{"compound": "Ge₂TeSeS₅", "space_group": "No. 8", "method": "HSE06", "calculated energy gap [eV]": 0.49}
{"compound": "intermetallic BaRhIrSn₂", "space_group": "No. 129", "method": "HSE06", "calculated energy gap [eV]": 0.00}
{"compound": "Ca5MgS6", "space_group": "C2/m", "system": "(010) surface, 11.8 Å film", "method": "GW (G₀W₀@r2SCAN)", "calculated energy gap [eV]": 4.23}
{"compound": "InAlCl₆ (indium aluminum chloride)", "space_group": "No. 5", "system": "two-dimensional crystal, 3 layers thick", "method": "r2SCAN+rVV10", "calculated energy gap [eV]": 4.47}
{"compound": "CuBiO₃ (copper bismuth oxide)", "system": "slab model of the (001) surface, approximately 13 Å thick, indexed in the unit cell of the ordered structure", "method": "HSEsol+SOC", "calculated energy gap [eV]": 1.70}
{"compound": "Ba6NO3F2", "space_group": "C2/m", "system": "(010) surface, 5.9 Å film", "method": "vdW-DF-C09", "calculated energy gap [eV]": 0.00}
{"compound": "BaPt4In6", "space_group": "I-42m", "system": "(001) surface, 10.0 Å film", "method": "HISS", "calculated energy gap [eV]": 0.00}
{"compound": "Pt3Pd2", "system": "(110) film, about 8 Å thick ({100} on the underlying cubic axes), with Ni for the outermost Pd", "method": "PBEsol", "calculated energy gap [eV]": 0.00}
{"compound": "CaMg5ZnCu", "space_group": "Imm2", "method": "HSEsol", "calculated energy gap [eV]": 0.00}
{"compound": "ZnSnPBi", "space_group": "No. 9", "method": "r2SCAN", "remark": "doubtful: the gap is so narrow that the bands may be crossed or inverted", "calculated energy gap [eV]": 0.13}
{"compound": "intermetallic IrRhNi₂(100) surface", "space_group": "No. 119", "system": "5.4 Å slab", "method": "HISS+SOC", "calculated energy gap [eV]": 0.00}
{"compound": "intermetallic Ta₇Cr₆(101̄1) surface", "space_group": "No. 166", "system": "4.2 Å slab", "method": "N12", "calculated energy gap [eV]": 0.00}
{"compound": "Mg2SSe", "space_group": "Pmmn", "method": "HSE06", "calculated energy gap [eV]": 2.85}
{"compound": "Cu₄Zn₂Sn₂SeS₃Te₄", "space_group": "No. 8", "method": "MS-PBEl", "calculated energy gap [eV]": 0.00}
{"compound": "NaTl₂AlF₆ (sodium thallium aluminum fluoride)", "space_group": "No. 225", "method": "vdW-DF3-opt2", "calculated energy gap [eV]": 4.40}
{"compound": "MgLu₂Ge₂ (magnesium lutetium germanide)", "space_group": "No. 127", "method": "HSE06", "calculated energy gap [eV]": 0.00}
{"compound": "Cd₃HgS₄ (cadmium mercury sulfide)", "space_group": "No. 31", "method": "HSEsol", "calculated energy gap [eV]": 1.59}
{"compound": "PbS (lead sulfide)", "space_group": "No. 11", "system": "(010) surface plane, 6.0 Å slab", "observed": "bulk PbS (phase not stated): band gap = 0.4 eV (195 K)", "method": "r2SCAN", "calculated energy gap [eV]": 1.32}
{"compound": "Zn3Cd2HgTe6", "space_group": "Cm", "method": "HSE06", "calculated energy gap [eV]": 1.43}
{"compound": "Zr8N3O2", "space_group": "C2/m", "method": "PBEsol", "calculated energy gap [eV]": 0.00}
{"compound": "TiCl₂ (titanium chloride)", "space_group": "No. 42", "system": "two-dimensional crystal, 3 layers thick", "method": "rev-vdW-DF2", "calculated energy gap [eV]": 0.81}
{"compound": "Cd4S3Se", "space_group": "Pmmm", "method": "HSE03", "calculated energy gap [eV]": 0.60}
{"compound": "W4Pt5Cu", "space_group": "P4/mmm", "system": "(101) surface, 10.8 Å film", "method": "HISS", "calculated energy gap [eV]": 0.00}
{"compound": "ScHf₃Te₈ (scandium hafnium telluride)", "space_group": "No. 12", "method": "HSE06+D3(BJ)", "calculated energy gap [eV]": 0.00}